Simulation summary

According to DFT-PBEsol, intermetallic Cu4In3Sn [Pmm2, No. 25] has a density of states within about 0.4 eV of the Fermi level of 0.329 states/eV per atom.
According to DFT (LDA), intermetallic MgYAg [P31m, No. 157] has a density of states within about 0.4 eV of the Fermi level of 0.869 states/eV per atom.
According to DFT-PBE, yttrium titanium nickel oxide (Y4TiNi3O12) [P-1, No. 2] has a density of states within about 0.4 eV of the Fermi level of 0.197 states/eV per atom, a spin polarisation near the Fermi level of 13.52 %, a largest spin moment on one atom of 1.368 μB and an energy of mixing from YTiO3 and YNiO3 in the Pnma structure of -80.61 meV/atom.
According to DFT-PBEsol, manganese sulfide (MnS2) [Fd-3m, No. 227] has a density of states within about 0.4 eV of the Fermi level of 0.400 states/eV per atom, a spin polarisation near the Fermi level of -9.37 % and a largest spin moment on one atom of 2.694 μB. As measured, MnS2 (Pa-3) has an ordered moment of 5 μB (for Mn, 4.2 K).
According to optB88-vdW, a neutral aluminum-site vacancy (V(Al)) in niobium aluminum carbide (Nb3AlC2) [P6_3/mmc, No. 194] (48-atom cell) has a density of states within about 0.4 eV of the Fermi level of 0.363 states/eV per atom.
At the SCAN level, a tin atom occupying a germanium lattice site (Sn(Ge)) in GeSb2Te4 [R-3m, No. 166] (1 in 4) shows a density of states within about 0.4 eV of the Fermi level of 0.464 states/eV per atom.
At the DFT-PBE level, a neutral germanium-site vacancy (V(Ge)) in strontium palladium germanide (SrPd2Ge2) [I4/mmm, No. 139] (25-atom cell) shows a density of states within about 0.4 eV of the Fermi level of 0.523 states/eV per atom.
At the DFT-r2SCAN level, a titanium atom occupying a hafnium lattice site (Ti(Hf)) in Cu3Au-type HfRh3 (1 in 8) shows a density of states within about 0.4 eV of the Fermi level of 0.800 states/eV per atom.